[r2SCAN+rVV10] AgSb2F12(100) slab [P-1], top layer F, then 2 F: surface energy σ = 0.22 J/m2
[DFT (r2SCAN)] La2Al3Ge4(010) slab [Cmce], top layer a half-occupied layer of Al, then Ge: surface energy σ = 0.92 J/m2
[r2SCAN+rVV10] alpha-GeSe(001) slab [Pnma], top layer Ge, then Se: surface energy σ = 0.35 J/m2
[DFT (r2SCAN)] Sc5Rh4Si10 [P4/mbm], (100) surface, ending in half a plane of ScSi2 over Rh, Si, Sc, Si, Si, Sc, Si, Rh, Rh, Si, Sc, Si, Si, Sc, Si, Rh, ScSi2 and Rh: surface energy σ = 1.68 J/m2
[r2SCAN+U] SnMoF5(010) slab [C2/c], top layer Sn, then 2 F, F, 2 F and 2 Mo: surface energy σ = 0.40 J/m2
[r2SCAN+rVV10] HgCd2Te2Se [Cmc21], (010) surface, ending in HgTe2Se over 2 Cd: surface energy σ = 0.30 J/m2
[r2SCAN+rVV10] Rb2MoS4 [Pnma], (001) surface, ending in Rb over 2 S: surface energy σ = 0.21 J/m2
[DFT (r2SCAN)] Ta2NbO7F(110) slab [Cmmm], top layer a half-occupied layer of F, then O: surface energy σ = 0.75 J/m2